First-principles data

Task: estimate the r2SCAN+rVV10 result for the 151Eu Mössbauer spectrum of Eu3CdO (space group Pm-3m, cubic).
Answer: Eu isomer shift relative to EuF3 -7.2 mm/s, quadrupole coupling eQV_zz at the Eu site -25.40 mm/s, principal component of the electric field gradient at the europium site -20.2 ×10²¹ V/m² and (Vxx − Vyy)/Vzz at the Eu site 0.00

Q: What does r2SCAN+rVV10 give for the 151Eu Mössbauer spectrum of BaEuI4 (space group C2/c, monoclinic)?
A: The Eu isomer shift relative to EuF3 is -13.6 mm/s, the quadrupole coupling eQV_zz at the Eu site is -6.01 mm/s, the principal component of the electric field gradient at the europium site is -4.79 ×10²¹ V/m² and the (Vxx − Vyy)/Vzz at the Eu site is 0.36.

Q: What does r2SCAN give for the 151Eu Mössbauer spectrum of EuIr2P2 (space group P3221)?
A: The Eu isomer shift relative to EuF3 is -10.3 mm/s, the quadrupole coupling eQV_zz at the Eu site is -8.51 mm/s, the principal component of the electric field gradient at the europium site is -6.77 ×10²¹ V/m² and the (Vxx − Vyy)/Vzz at the Eu site is 0.79.

Task: estimate the r2SCAN result for the 151Eu Mössbauer spectrum of EuPtCd (space group Pnma).
Answer: Eu isomer shift relative to EuF3 -6.1 mm/s, quadrupole coupling eQV_zz at the Eu site 8.11 mm/s, principal component of the electric field gradient at the europium site 6.45 ×10²¹ V/m² and (Vxx − Vyy)/Vzz at the Eu site 0.26

Task: estimate the r2SCAN result for the 151Eu Mössbauer spectrum of EuIr3Ge7 (space group R-3c, rhombohedral).
Answer: Eu isomer shift relative to EuF3 -7.5 mm/s, quadrupole coupling eQV_zz at the Eu site 4.66 mm/s, principal component of the electric field gradient at the europium site 3.71 ×10²¹ V/m² and (Vxx − Vyy)/Vzz at the Eu site 0.00

Task: estimate the r2SCAN result for the 151Eu Mössbauer spectrum of EuCuAs (space group P63/mmc).
Answer: Eu isomer shift relative to EuF3 -9.7 mm/s, quadrupole coupling eQV_zz at the Eu site -3.59 mm/s, principal component of the electric field gradient at the europium site -2.86 ×10²¹ V/m² and (Vxx − Vyy)/Vzz at the Eu site 0.00

Q: What does r2SCAN give for the 151Eu Mössbauer spectrum of T′-phase Eu2CuO4?
A: The Eu isomer shift relative to EuF3 is 1.5 mm/s.

Task: estimate the r2SCAN+rVV10 result for the 151Eu Mössbauer spectrum of EuBi3O4Cl4 (space group Pmm2, orthorhombic).
Answer: Eu isomer shift relative to EuF3 0.5 mm/s

Q: What does r2SCAN give for the 151Eu Mössbauer spectrum of EuCo9Si2 (space group I41/amd)?
A: The Eu isomer shift relative to EuF3 is -3.1 mm/s, the quadrupole coupling eQV_zz at the Eu site is 1.87 mm/s, the principal component of the electric field gradient at the europium site is 1.49 ×10²¹ V/m² and the (Vxx − Vyy)/Vzz at the Eu site is 0.00.

Task: estimate the r2SCAN+rVV10 result for the 151Eu Mössbauer spectrum of LiTl2EuCl6 (space group P21/c, monoclinic).
Answer: Eu isomer shift relative to EuF3 -0.1 mm/s

Task: estimate the r2SCAN result for the 151Eu Mössbauer spectrum of EuCOB (space group Cm, monoclinic).
Answer: Eu isomer shift relative to EuF3 1.3 mm/s

Task: estimate the r2SCAN result for the 151Eu Mössbauer spectrum of EuZn11 (space group I41/amd).
Answer: Eu isomer shift relative to EuF3 -9.9 mm/s, quadrupole coupling eQV_zz at the Eu site -1.37 mm/s, principal component of the electric field gradient at the europium site -1.09 ×10²¹ V/m² and (Vxx − Vyy)/Vzz at the Eu site 0.00

Q: What does r2SCAN give for the 151Eu Mössbauer spectrum of RbEu3F10 (space group Fm-3m, cubic)?
A: The Eu isomer shift relative to EuF3 is 2.1 mm/s.

Task: estimate the r2SCAN result for the 151Eu Mössbauer spectrum of Eu2CdTl (space group Fm-3m, cubic).
Answer: Eu isomer shift relative to EuF3 -8.1 mm/s, quadrupole coupling eQV_zz at the Eu site 2.18 mm/s, principal component of the electric field gradient at the europium site 1.73 ×10²¹ V/m² and (Vxx − Vyy)/Vzz at the Eu site 0.00

Q: What does r2SCAN give for the 151Eu Mössbauer spectrum of europium borohydride (space group Pbcn, orthorhombic)?
A: The Eu isomer shift relative to EuF3 is -14.4 mm/s, the quadrupole coupling eQV_zz at the Eu site is 9.53 mm/s, the principal component of the electric field gradient at the europium site is 7.58 ×10²¹ V/m² and the (Vxx − Vyy)/Vzz at the Eu site is 0.38.

Task: estimate the r2SCAN result for the 151Eu Mössbauer spectrum of EuMg2H6 (space group P4/mmm).
Answer: Eu isomer shift relative to EuF3 -11.9 mm/s, quadrupole coupling eQV_zz at the Eu site 0.31 mm/s, principal component of the electric field gradient at the europium site 0.25 ×10²¹ V/m² and (Vxx − Vyy)/Vzz at the Eu site 0.00

Task: estimate the r2SCAN result for the 151Eu Mössbauer spectrum of EuZrAs2 (space group R-3m).
Answer: Eu isomer shift relative to EuF3 -7.9 mm/s, quadrupole coupling eQV_zz at the Eu site 0.65 mm/s, principal component of the electric field gradient at the europium site 0.52 ×10²¹ V/m² and (Vxx − Vyy)/Vzz at the Eu site 0.00

Task: estimate the r2SCAN result for the 151Eu Mössbauer spectrum of EuPb (space group P4/mmm).
Answer: Eu isomer shift relative to EuF3 -9.2 mm/s, quadrupole coupling eQV_zz at the Eu site -8.10 mm/s, principal component of the electric field gradient at the europium site -6.45 ×10²¹ V/m² and (Vxx − Vyy)/Vzz at the Eu site 0.00

Task: estimate the r2SCAN+rVV10 result for the 151Eu Mössbauer spectrum of EuY2Te4 (space group P2/m, monoclinic).
Answer: Eu isomer shift relative to EuF3 -11.6 mm/s, quadrupole coupling eQV_zz at the Eu site -5.87 mm/s, principal component of the electric field gradient at the europium site -4.67 ×10²¹ V/m² and (Vxx − Vyy)/Vzz at the Eu site 0.27

Task: estimate the r2SCAN+rVV10 result for the 151Eu Mössbauer spectrum of EuFe2Cl8 (space group P2/c, monoclinic).
Answer: Eu isomer shift relative to EuF3 -10.0 mm/s, quadrupole coupling eQV_zz at the Eu site 3.77 mm/s, principal component of the electric field gradient at the europium site 3.00 ×10²¹ V/m² and (Vxx − Vyy)/Vzz at the Eu site 0.07

Task: estimate the r2SCAN result for the 151Eu Mössbauer spectrum of RaEu2F8 (space group C2/m, monoclinic).
Answer: Eu isomer shift relative to EuF3 1.9 mm/s

Q: What does r2SCAN+rVV10 give for the 151Eu Mössbauer spectrum of Eu2(C4O4)2(C2O4)·4H2O (space group P21/c, monoclinic)?
A: The Eu isomer shift relative to EuF3 is -1.3 mm/s.

Task: estimate the r2SCAN result for the 151Eu Mössbauer spectrum of EuAu2Al2 (space group P4/nmm, tetragonal).
Answer: Eu isomer shift relative to EuF3 -9.0 mm/s, quadrupole coupling eQV_zz at the Eu site 7.02 mm/s, principal component of the electric field gradient at the europium site 5.58 ×10²¹ V/m² and (Vxx − Vyy)/Vzz at the Eu site 0.01

Task: estimate the r2SCAN result for the 151Eu Mössbauer spectrum of EuGdMg2 (space group P4/mmm).
Answer: Eu isomer shift relative to EuF3 -7.1 mm/s, quadrupole coupling eQV_zz at the Eu site -6.85 mm/s, principal component of the electric field gradient at the europium site -5.45 ×10²¹ V/m² and (Vxx − Vyy)/Vzz at the Eu site 0.07

Task: estimate the r2SCAN result for the 151Eu Mössbauer spectrum of Eu2BiNbO6 (space group C2/m, monoclinic).
Answer: Eu isomer shift relative to EuF3 -11.5 mm/s, quadrupole coupling eQV_zz at the Eu site -16.65 mm/s, principal component of the electric field gradient at the europium site -13.2 ×10²¹ V/m² and (Vxx − Vyy)/Vzz at the Eu site 0.77

Task: estimate the r2SCAN result for the 151Eu Mössbauer spectrum of EuC2O2N2 (space group R3c, rhombohedral).
Answer: Eu isomer shift relative to EuF3 -13.0 mm/s, quadrupole coupling eQV_zz at the Eu site -21.04 mm/s, principal component of the electric field gradient at the europium site -16.7 ×10²¹ V/m² and (Vxx − Vyy)/Vzz at the Eu site 0.51

Q: What does r2SCAN give for the 151Eu Mössbauer spectrum of EuBi2O4Br (space group P4/mmm)?
A: The Eu isomer shift relative to EuF3 is 1.4 mm/s.

Q: What does r2SCAN give for the 151Eu Mössbauer spectrum of EuAu5 (space group P6/mmm, hexagonal)?
A: The Eu isomer shift relative to EuF3 is -10.4 mm/s, the quadrupole coupling eQV_zz at the Eu site is 15.04 mm/s, the principal component of the electric field gradient at the europium site is 12.0 ×10²¹ V/m² and the (Vxx − Vyy)/Vzz at the Eu site is 0.00.

Task: estimate the r2SCAN result for the 151Eu Mössbauer spectrum of La3EuZr4O14 (space group R-3m).
Answer: Eu isomer shift relative to EuF3 -0.4 mm/s

Q: What does r2SCAN give for the 151Eu Mössbauer spectrum of Eu3MnO6 (space group R-3, rhombohedral)?
A: The Eu isomer shift relative to EuF3 is -2.1 mm/s.

Task: estimate the r2SCAN+rVV10 result for the 151Eu Mössbauer spectrum of EuSn3I8 (space group R-3m).
Answer: Eu isomer shift relative to EuF3 -12.9 mm/s, quadrupole coupling eQV_zz at the Eu site -0.85 mm/s, principal component of the electric field gradient at the europium site -0.68 ×10²¹ V/m² and (Vxx − Vyy)/Vzz at the Eu site 0.00

Task: estimate the r2SCAN+rVV10 result for the 151Eu Mössbauer spectrum of SrEuAg2Sb2 (space group P-3m1, trigonal).
Answer: Eu isomer shift relative to EuF3 -11.7 mm/s, quadrupole coupling eQV_zz at the Eu site 1.47 mm/s, principal component of the electric field gradient at the europium site 1.17 ×10²¹ V/m² and (Vxx − Vyy)/Vzz at the Eu site 0.00